Calculated properties

When cubic Sc$_2$O$_3$ is calculated with HSE06, on the structure from r²SCAN, the optical dielectric constant ε$_∞$ calculated with HSE06 is 3.93. Experiment gives it an electronic permittivity of 3.96 (square of refractive index).